Simulation summary

LaMg4Sn2 (P42/mnm) by DFT-r2SCAN → reflectance (450 nm) 56 %, reflectance (550 nm) 55 %, reflectance (633 nm) 58 %, reflectance (650 nm) 58 %
V3Co4Ga (P4/mmm) by DFT-r2SCAN → formation energy -0.21 eV per atom
RbTl2CeCl6 (P21/c) by r2SCAN+U → magnetisation 0.034 T
W3Ge (Pm-3n) by DFT-r2SCAN → electrons per atom (filled shells, W 5d) 5.1, band centre from the Fermi level (filled shells, W 5d) -3.49 eV, electrons per atom (filled shells, Ge 4s) 1.2, band centre from the Fermi level (filled shells, Ge 4s) -10.95 eV, electrons per atom (filled shells, Ge 4p) 3.0, band centre from the Fermi level (filled shells, Ge 4p) -5.25 eV
CePrO2Te (No. 107) by DFT-r2SCAN → net moment without the 4f moments of Pr 1 μB per formula unit, magnetisation without the 4f moments of Pr 0.11 T
Ca2Pd5Zn2Bi (No. 127) by DFT-r2SCAN → electrons per atom (filled shells, Pd 4d) 9.6, band centre from the Fermi level (filled shells, Pd 4d) -3.15 eV, electrons per atom (filled shells, Zn 3d) 10, band centre from the Fermi level (filled shells, Zn 3d) -7.69 eV, electrons per atom (filled shells, Bi 6s) 1.8, band centre from the Fermi level (filled shells, Bi 6s) -11.24 eV
Ag5Zn4Al (No. 123) by DFT-r2SCAN → permittivity at 633 nm (ε1) -6.6, permittivity at 633 nm (ε2) 14
CrFeGe (P-3m1) by DFT-r2SCAN → volume 12.8 Å³ per atom
Cs4Au2Cl (No. 43) by DFT-r2SCAN → mean Bader charge (Cs) 0.72 e, mean Bader charge (Au) -0.90 e, mean Bader charge (Cl) -0.87 e
Y3RuRh2 (No. 65) by DFT-r2SCAN → electrons per atom (filled shells, Y 4d) 2.0, band centre from the Fermi level (filled shells, Y 4d) -2.19 eV, electrons per atom (filled shells, Ru 4d) 7.5, band centre from the Fermi level (filled shells, Ru 4d) -1.58 eV, electrons per atom (filled shells, Rh 4d) 8.4, band centre from the Fermi level (filled shells, Rh 4d) -2.28 eV
Ba2CdAl7 (P-4m2) by DFT-r2SCAN → volume 24.1 Å³ per atom
La6Ag5Zn (Immm) by DFT-r2SCAN → width of hyperbolic range 0.00 eV, mean interband ε2 from 800 to 2500 nm 26
Nb3CrGa2C2 (No. 156) by DFT-r2SCAN → volume 13.9 Å³ per atom
RbK2AgBr5 (Cmc21) by r2SCAN+rVV10 → field gradient Vzz (Rb) -2.49 ×10²¹ V/m², field gradient's asymmetry (Rb) 0.54, quadrupole coupling size (Rb) 8.04 MHz, highest NQR line (Rb) 4.21 MHz, field gradient Vzz (Ag) 10.5 ×10²¹ V/m², field gradient's asymmetry (Ag) 0.39
BaAuSn2Ge (No. 107) by DFT-r2SCAN → reflectance (450 nm) 58 %, reflectance (550 nm) 60 %, reflectance (633 nm) 58 %, reflectance (650 nm) 57 %
CaPt5P2 (No. 71) by DFT-r2SCAN → formation energy -0.70 eV per atom
CsCl4 (No. 14) by r2SCAN+rVV10 shifted to the HSE06 gap → refractive index at long wavelengths 1.97, electronic permittivity 3.88, refractive index at 589 nm 2.08, birefringence at long wavelengths 0.614, birefringence at 589 nm 0.750, Abbe number 11
LaFeTeO6 (P-31c) by r2SCAN+U shifted to the HSE06 gap → onset of direct absorption at 1 per μm 3.86 eV, calculated onset above band gap 0.08 eV, onset of direct absorption at 10 per μm 4.80 eV, direct absorption at 589 nm 0.00 per μm, efficiency of an ideal solar cell 0.5 μm thick by direct absorption 0.1 %
LaPdAu2Zn2 (No. 65) by DFT-r2SCAN → field gradient Vzz (La) 16.1 ×10²¹ V/m², field gradient's asymmetry (La) 0.14, quadrupole coupling size (La) 80.0 MHz, highest NQR line (La) 17.1 MHz, field gradient Vzz (Pd) 9.40 ×10²¹ V/m², field gradient's asymmetry (Pd) 0.08
Ba3Sn2 (No. 96) by DFT-r2SCAN → nearest neighbours (Sn–Sn) 2.97 Å, nearest neighbours (Ba–Sn) 3.54 Å, nearest neighbours (Ba–Ba) 3.66 Å
TlSrIn2Br5 (No. 36) by r2SCAN+rVV10 → volume 37.3 Å³ per atom
BaSrPt2Sn4 (No. 38) by DFT-r2SCAN → mean interband ε2 from 800 to 2500 nm 20
Na3Li3Ti2F12 (No. 2) by r2SCAN+U → mean Bader charge (Na) 0.91 e, mean Bader charge (Li) 0.91 e, mean Bader charge (Ti) 2.20 e, mean Bader charge (F) -0.82 e
NaErO2 (No. 15) by DFT-r2SCAN → distance to the next valence band 0.00 eV
C7H3Br2N (No. 12) by r2SCAN+rVV10 shifted to the HSE06 gap → refractive index at 589 nm (at 29° from c) 1.57, refractive index at 589 nm (along b) 2.10, refractive index at 589 nm (at 17° from a) 2.10
NdAuSb2 (No. 129) by r2SCAN+rVV10 → mean interband ε2 from 800 to 2500 nm 21
Cs2NpPu2Se6 (No. 12) by r2SCAN+rVV10 → electron density of states mass 8.9 m_e, effective density of conduction states at 300 K 6.6e+20 per cm³, distance to the next conduction band of its spin 0.01 eV, distance to the conduction bottom of the other spin 0.96 eV, hole mass 32 m_e, hole density of states mass 14 m_e
CaGdAgS3 (C2/m) by r2SCAN shifted to the HSE06 gap → refractive index at 589 nm (at 10° from a) 2.66, refractive index at 589 nm (at 24° from c) 2.71, refractive index at 589 nm (along b) 2.71
Au8SnSb2 (No. 2) by DFT-r2SCAN → volume 20.9 Å³ per atom
YNiAl4 (No. 63) by DFT-r2SCAN → bulk modulus 100 GPa
MnSO3·3H2O (P21/c) by r2SCAN+U+rVV10 → elastic constant (C44) 21.2 GPa, elastic constant (C55) 20.4 GPa, elastic constant (C66) 24.4 GPa, elastic constant (C15) -0.8 GPa, elastic constant (C25) 0.9 GPa, elastic constant (C35) -3.4 GPa
CoCr(PO4)2 (No. 11) by r2SCAN+U → other spins edge below the valence band top 0.80 eV, other spins edge above the conduction band bottom 3.33 eV